Computed values

Compound	Space group	Theory	Surface energy [J/m²]
Zn7Ge(SH)8Cl8(110)	P1, no. 1	DFT-r2SCAN	0.2
V3OsBe8(11-22)	P3m1, no. 156	DFT-r2SCAN	3.3